Calculated properties

rev-vdW-DF2 with spin-orbit coupling predicts that a bilayer of GaSe-type Ga2SSe (S-Ga-Ga-Se from the bottom) on H-MoTe2 in AbA BccB stacking (stacking listed bottom to top, anions in uppercase, layers strained to a common in-plane lattice constant) (remark: not checked against measurements) has a computed energy band gap of 0.84 eV.